First-principles data

trinickel phosphide [I-4, No. 82], structure optimized with r2SCAN; r²SCAN + Boltzmann transport with a constant relaxation time (remark: this method missed its lab check on Hall coefficients for a constant mean free path; so anisotropic that a polycrystal's value can lie far from the mean); ordinary Hall coefficient R0 at 295 K in a weak field parallel to a (negative for electron-like carriers): -0.397 ×10⁻¹⁰ m³/C; weak-field ordinary Hall constant at 295 K for a c-axis field (positive if hole-like): 7.60 ×10⁻¹⁰ m³/C; direction-averaged ordinary low-field Hall coefficient RH at 295 K (negative for electrons): 2.27 ×10⁻¹⁰ m³/C
A-type lanthanum sesquioxide, Al-on-La substitution (AlLa), charge -1, spin 1/2, about Cs symmetry, nucleus: Al with 4 O at 1.79 to 1.81 Å, part of the defect, 3.92 Å from the atom with the most spin; PBEsol on HSE06 geometries (remark: the cell is far too small for this state; the isotropic part lacks core polarization); a_iso(²⁷Al): 15.9 MHz; b(²⁷Al) = (A∥ − A_iso)/2: 0.29 MHz
In3AlAs4 [P-43m], Ru on In's site, an ordered alloy; DD-RSH-CAM; dNN(Ru–As) at q = +1: 2.37 Å; Ru dopant offset from the lattice site at q = +1: 0.02 Å; dNN(Ru–As) at q = 0: 2.40 Å; Ru dopant offset from the lattice site at q = 0: 0.12 Å; dNN(Ru–As) at q = -1: 2.44 Å; Ru dopant offset from the lattice site at q = -1: 0.01 Å
Re(0001) with a terrace F coverage of 1.0 nm⁻², etch step *ReF4 + *F → ReF5(g) (the Re is an adatom, and takes F from the terrace), 1.05 nm² slab cell; rev-vdW-DF2//r²SCAN+rVV10 (remark: not checked against measurements; a higher saddle may lie on the way); kinetic barrier: 0.70 eV; reverse activation energy from the adsorbed products: 0.14 eV